formula, case, theory, remark, result
amorphous In-Ga-Zn oxide (In:Ga:Zn = 2:3:1), "O atom (neighbours Ga at 1.87 Å (which has 6 O), In at 2.08 Å (6 O), In at 2.12 Å (5 O); 3.84 Å from the defect) at an O vacancy (charge +2; the missing O was bonded to 2 In and 2 Zn; nearest metals In at 1.8 Å, Zn at 2.0 Å, Zn at 2.3 Å, In at 3.0 Å and Ga at 3.3 Å)", r2SCAN meta-GGA, "not checked against measurements; a learned potential made the glass; without the cell's charged background, about 0.2 eV higher per unit of positive charge; with the core hole its sign may differ", "O 1s binding energy shift without final-state effects, relative to the O average in the defect-free film -0.66 eV; initial-state oxygen 1s core-electron binding energy minus that of the same atom without the defect -0.65 eV"
As dangling bond (backed by two Ga and one As) with added F near the interface of Al2O3 on As-terminated GaAs(001), "1.2 Å from interface 2 on the GaAs side, bottom As-terminated GaAs(001) surface in contact with Al2O3", TASK, one site in one model; shallow levels aren't counted; a lower structure may be missing; the passivant doesn't stay bonded at the defect; the defect moves or rebonds away from this site; its depth differs with its charge, most stable defect charge state with the Fermi energy at the valence-band maximum of GaAs 0.00 e; stable charge state at the CBM of GaAs -2 e
intermediate of the gas-phase ligand exchange Hf(N(CH3)2)4 + AlI3 → Hf(N(CH3)2)3I + Al(N(CH3)2)I2, "S = 0, old bonds retained and new bonds formed, not on the reaction path", r²SCAN-D4//ωB97X-D3(BJ), not checked against measurements, enthalpy at 298 K with respect to the infinitely separated reactants -182.9 kJ/mol
[Au(C2HO4)(H2O)3]²⁺(aq), "square planar, singlet, ligand bound by 1 carboxyl O, protonated at carboxyl O; ligand, in any protonation state: oxalate", B3LYP-D4/C-PCM with 12 explicit outer waters, a species may have a lower form, Au–O(ligand carboxyl) bond distance (mean) 2.003 angstrom; average Au–Ow bond distance 2.003 angstrom; H-bond count with outer waters (solute as donor) 7; total number of HBs accepted from the outer solvating waters 1
amorphous Ga-Zn oxide (Ga:Zn = 1:1), "O atom (bonded to 2 Ga and 1 Zn; 3.59 Å from the defect) at interstitial H (charge -1; as a hydroxyl; nearest metals Zn at 2.4 Å, Ga at 2.5 Å, Ga at 2.6 Å, Zn at 2.7 Å and Ga at 3.0 Å)", LAK on r²SCAN geometries, such values missed their lab check; a learned potential made the glass; metals trap two of the electrons; includes a lasting rearrangement of the glass, C_Q (e²qQ/h) of ¹⁷O 4.79 MHz
reaction Rh(hfac)(CO)2* → Rh(hfac)(CO)* + CO* on Rh(211) precovered with 5.6 CO per nm², "1.78 nm² cell, hfac: hexafluoroacetylacetonate", rev-vdW-DF2, this method missed its lab check on clean surfaces' barriers, "activation energy from the adsorbed reactant 0.20 eV; Ea,app (from the gas-phase reactant) -2.28 eV"
am-Al2O3 with a surface F concentration of 7.2 at./nm², "I atom (bonded to Si) of intact adsorbed SiH2I2, adsorbed at a surface density of 0.90 × 10¹⁴ per cm²", r²SCAN ΔSCF on r²SCAN+rVV10 geometries, "not checked against measurements; one small patch, and a learned potential made the glass; the surface is metastable, as it has a lower form", "I 3d5/2 binding energy shift relative to I bonded to Si in gas-phase SiH2I2 0.09 eV; initial-state contribution to the I 3d5/2 core-level shift relative to I bonded to Si in gas-phase SiH2I2 0.82 eV; I 3d5/2 BE shift due to final-state effects, referenced to I bound to Si in SiH2I2 vapor -0.73 eV"
(001)-oriented tetragonal SrTiO3 with a clean SrO-terminated surface, "etch step CH3F(g) → CH3 (on 1 O) + F (on 2 Sr), with the surface's Ti-O parted (CH3F breaking its C-F bond), 1.21 nm^2 surface supercell", HSE06-D3(BJ)//r²SCAN+rVV10, not checked against measurements, energy barrier from the adsorbed state 2.18 eV; TS energy relative to separated reactants 1.73 eV; reverse activation energy 3.45 eV